Simulation summary

HfCo6P4 in P-6m2 by r2SCAN → nearest neighbours (Co–P) 2.17 Å, nearest neighbours (Hf–P) 2.72 Å